When Nd2Pt2O7 (neodymium platinum oxide) [Fd-3m] is calculated with r2SCAN meta-GGA, the averaged Nd self-IFC is 225 N/m, the averaged Pt self-IFC is 586 N/m and the averaged O self-IFC is 220 N/m.
We ran r2SCAN+U on SrMgVF6 (strontium magnesium vanadium fluoride) [P-31c] and found that its averaged Sr self-IFC is 124 N/m, its averaged Mg self-IFC is 202 N/m, its averaged V self-IFC is 269 N/m and its averaged F self-IFC is 107 N/m.
We ran r2SCAN+U on cavoite (CaV3O7) and found that its averaged Ca self-IFC is 121 N/m, its averaged V self-IFC is 576 N/m and its averaged O self-IFC is 248 N/m.
We ran r2SCAN meta-GGA on Cu3MnSe4 [I-42m] and found that its averaged Cu self-IFC is 84 N/m, its averaged Mn self-IFC is 127 N/m and its averaged Se self-IFC is 116 N/m.